Crystal & Symmetry & System & Functional & Remark & Result \\
\hline
Se2TlTm & R-3m & - & r2SCAN+rVV10 & - & rms displacement along one axis at 298 K (Tl) 0.148 Å; rms displacement along one axis at 298 K (Tm) 0.092 Å; rms displacement along one axis at 298 K (Se) 0.095 Å \\
BaCaGe & Pnma & conduction electrons & r2SCAN + spin-orbit coupling & The undoped crystal's own electrons and holes change the coefficient by 10 μV/K or more up to 10¹⁸ per cm³ at 600 K and up to 10¹⁹ at 900 K, and the second set's often at heavier doping and lower temperature too. Those values hang on the gap, and on giving electrons and holes the same relaxation time. r2SCAN usually makes a gap too narrow. HSE06 gives these bands a gap of 0.68 eV & Seebeck coefficient at 900 K (doping 1e+18 per cm³) -204 μV/K; Seebeck coefficient at 900 K (doping 1e+19 per cm³) -272 μV/K; Seebeck coefficient at 900 K (doping 1e+20 per cm³) -186 μV/K; Seebeck coefficient at 900 K (doping 1e+21 per cm³) -88 μV/K \\
CsF3Fe & C2/c & - & r2SCAN+U & - & rms displacement at 298 K (F, a) 0.118 Å; rms displacement at 298 K (F, b) 0.119 Å; rms displacement at 298 K (F, c) 0.117 Å \\
CuNiSb2 & P-3m1 & - & PBEsol + spin-orbit coupling & - & resistivity rise at 300 K 0.35 % per K; resistivity at 77 K 1.6 μΩ cm; resistivity of 8nm wire along best of three axes at 300 K 20 μΩ cm; current weighted mean free path at 300 K 14 nm; Drude lifetime at 300 K 14 fs; electronic thermal conductivity by Wiedemann Franz at 300 K 83 W/(m K) \\
GeSe2Sr & Pmc21 & temperature: 300 K & r2SCAN+rVV10 & - & cubic forces at classical thermal displacements percent of harmonic 20; four phonon percent of heat carrying phonons scattering 7; tunnelling percent of conductivity 6 \\
Na2MgSiO4 & Pc & at 300 K & r²SCAN & - & cubic forces at classical thermal displacements percent of harmonic 16; four phonon percent of heat carrying phonons scattering 10; tunnelling percent of conductivity 8 \\
BaGa2S2Se2 & Cccm & - & r2SCAN and r2SCAN+rVV10 & - & highest polar longitudinal frequency 366 cm-1 \\
CdCu2S2Se2Sn & Fmm2 & hole-type charge carriers & r2SCAN + spin-orbit coupling & The undoped crystal's own electrons and holes change the coefficient by 10 μV/K or more up to 10¹⁸ per cm³ at 300 K, up to 10¹⁹ at 600 K and up to 10²⁰ at 900 K, and the second set's often at heavier doping and lower temperature too. Those values, of which some even have their sign reversed, hang on the gap, and on giving electrons and holes the same relaxation time. r2SCAN usually makes a gap too narrow. HSE06 gives these bands a gap of 0.82 eV & Seebeck coefficient at 900 K (doping 1e+18 per cm³) -76 μV/K; Seebeck coefficient at 900 K (doping 1e+19 per cm³) -17 μV/K; Seebeck coefficient at 900 K (doping 1e+20 per cm³) 286 μV/K; Seebeck coefficient at 900 K (doping 1e+21 per cm³) 171 μV/K \\